| Crystal | Symmetry | Theory | Result |
|---|---|---|---|
| AgVP2O7 | P2_1/c, monoclinic | r2SCAN+U | ratio of bulk to shear moduli (K/G) 2.10; longitudinal sound velocity vL 6.09 km/s; S-wave velocity VS 3.28 km/s; Debye-averaged speed of sound 3.67 km/s; characteristic Debye temperature Θ 477 K; amorphous limit of the lattice thermal conductivity 1.3 W/(m K) |
| TlIn5Se7 | P2_1/m, monoclinic | r2SCAN+rVV10 | per-atom electron population of the occupied Se(4p) states 4.5; Se 4p-band center vs. VBM (occupied states) -2.64 eV |